{"compound": "(2×1)-reconstructed Si(001) slab with the remaining surface sites capped by H atoms", "system": "reaction SnH2* → Sn* + H2(g) (elimination from an adsorbed fragment; the group's H leaves with one of its own H atoms) bridging neighbouring atoms of two dimers in one row (Si and Si), 2.36 nm² surface cell", "method": "RPBE//r2SCAN+rVV10", "remark": "not checked against measurements", "activation barrier [eV]": 1.52, "reverse barrier (from the adsorbed products) [eV]": 1.16}
{"compound": "amorphous SiO2 with 4.1 OH per nm²", "system": "reaction O-H* + Mo(MeCp)(CO)2(NO) → O-Mo(CO)2(NO)* + MeCpH (Mo(MeCp)(CO)2(NO) = dicarbonyl(methylcyclopentadienyl)(nitrosyl)molybdenum), 1.45 nm² cell", "method": "rev-vdW-DF2//r2SCAN+rVV10", "remark": "r2SCAN+rVV10 missed its lab check on barriers; one patch of a glass that a learned potential made; the slab has a lower form", "activation barrier (from the adsorbed state) [eV]": 1.82, "transition-state energy (relative to the separated reactants) [eV]": 0.78}